PBEsol+DMFT gives V2Fe3Pt3 in Pmmm a max. long-lived d moment (PM state) of 1.719 μB, a maximum short-time (τ = 0) d-shell moment of 2.361 μB and a mass enhancement m*/m of 2.556.

PBEsol+DMFT gives intermetallic Cr2RhPt in No. 65 (remark: not the ground state) a max. long-lived d moment (PM state) of 1.080 μB, a maximum short-time (τ = 0) d-shell moment of 2.369 μB and a mass enhancement m*/m of 2.055.

PBEsol+DMFT predicts that Al2Ir2Fe2MnTi in No. 115 (ordered, space group P-4m2, 67% unlike pairs) has a max. long-lived d moment (PM state) of 3.210 μB and a maximum short-time (τ = 0) d-shell moment of 3.446 μB.

PBEsol+DMFT gives Hf2ZrV3N6 in P-62m a max. long-lived d moment (PM state) of 0.148 μB, a maximum short-time (τ = 0) d-shell moment of 1.692 μB and a mass enhancement m*/m of 1.117.

PBEsol+DMFT predicts that silver chromium telluride (AgCrTe2) in No. 166 has a max. long-lived d moment (PM state) of 3.388 μB and a maximum short-time (τ = 0) d-shell moment of 3.586 μB.

PBEsol+DMFT gives MnPdS2 in R-3m a max. long-lived d moment (PM state) of 2.070 μB and a maximum short-time (τ = 0) d-shell moment of 2.607 μB.

PBEsol+DMFT gives C10H2CuF12O4 in No. 2 (under 2 GPa pressure) a max. long-lived d moment (PM state) of 0.830 μB and a maximum short-time (τ = 0) d-shell moment of 0.932 μB.

PBEsol+DMFT predicts that manganese ruthenium silicide (MnRuSi) in No. 8 (in the MnFeSi lattice) has a max. long-lived d moment (PM state) of 2.320 μB and a maximum short-time (τ = 0) d-shell moment of 2.738 μB.

PBEsol+DMFT gives intermetallic Zr2TiZn3 in No. 123 a max. long-lived d moment (PM state) of 0.162 μB, a maximum short-time (τ = 0) d-shell moment of 1.744 μB and a mass enhancement m*/m of 1.102.

PBEsol+DMFT predicts that intermetallic Nb2Co4AlGa in No. 123 (ordered, space group P4/mmm, 33% unlike pairs) has a max. long-lived d moment (PM state) of 0.156 μB, a maximum short-time (τ = 0) d-shell moment of 1.726 μB and a mass enhancement m*/m of 1.350.

PBEsol+DMFT predicts that intermetallic Mn2W5 in No. 12 has a max. long-lived d moment (PM state) of 1.256 μB, a maximum short-time (τ = 0) d-shell moment of 2.296 μB and a mass enhancement m*/m of 2.054.

PBEsol+DMFT predicts that W2CoAg in Pmm2 (at 4 GPa) has a max. long-lived d moment (PM state) of 0.243 μB, a maximum short-time (τ = 0) d-shell moment of 1.508 μB and a mass enhancement m*/m of 1.209.

PBEsol+DMFT predicts that ScMn3Pt12 in P4/mmm has a max. long-lived d moment (PM state) of 3.918 μB and a maximum short-time (τ = 0) d-shell moment of 4.029 μB.

PBEsol+DMFT gives hafnium titanium chromium nitride (Hf2TiCrN4) in No. 74 a max. long-lived d moment (PM state) of 1.565 μB, a maximum short-time (τ = 0) d-shell moment of 2.253 μB and a mass enhancement m*/m of 3.033.

PBEsol+DMFT gives cobalt nickel boride (CoNi7B4) in No. 38 a max. long-lived d moment (PM state) of 0.363 μB, a maximum short-time (τ = 0) d-shell moment of 1.458 μB and a mass enhancement m*/m of 1.465.

PBEsol+DMFT gives trirutile-type MnSb2O6 (remark: not the ground state) a max. long-lived d moment (PM state) of 4.810 μB and a maximum short-time (τ = 0) d-shell moment of 4.829 μB.

PBEsol+DMFT gives Ta4ZrFe5 in P4/mmm (at 6 GPa) a max. long-lived d moment (PM state) of 0.863 μB, a maximum short-time (τ = 0) d-shell moment of 1.850 μB and a mass enhancement m*/m of 2.013.

PBEsol+DMFT gives hafnium cobalt germanide (HfCoGe) in No. 62 (+1.2% (001) biaxial strain) a max. long-lived d moment (PM state) of 0.225 μB, a maximum short-time (τ = 0) d-shell moment of 1.423 μB and a mass enhancement m*/m of 1.310.

PBEsol+DMFT predicts that nickel iron sulfide (Ni3FeS4) in No. 121 has a max. long-lived d moment (PM state) of 0.666 μB, a maximum short-time (τ = 0) d-shell moment of 1.969 μB and a mass enhancement m*/m of 1.536.

PBEsol+DMFT predicts that intermetallic Mn3Pt in No. 223 (remark: not the ground state) has a max. long-lived d moment (PM state) of 1.985 μB, a maximum short-time (τ = 0) d-shell moment of 2.712 μB and a mass enhancement m*/m of 4.326.

PBEsol+DMFT gives Sr2FeMoO6 in I4/mmm a max. long-lived d moment (PM state) of 4.690 μB and a maximum short-time (τ = 0) d-shell moment of 4.721 μB.

PBEsol+DMFT gives zirconium nickel arsenide (ZrNiAs) in No. 63 (+1.6% (001) biaxial strain) a max. long-lived d moment (PM state) of 0.075 μB, a maximum short-time (τ = 0) d-shell moment of 1.041 μB and a mass enhancement m*/m of 1.121.

PBEsol+DMFT predicts that intermetallic RhPd3 in No. 59 has a max. long-lived d moment (PM state) of 0.526 μB, a maximum short-time (τ = 0) d-shell moment of 1.351 μB and a mass enhancement m*/m of 1.394.

PBEsol+DMFT gives intermetallic Ti2PdNi3Al2 in No. 156 a max. long-lived d moment (PM state) of 0.148 μB, a maximum short-time (τ = 0) d-shell moment of 1.623 μB and a mass enhancement m*/m of 1.186.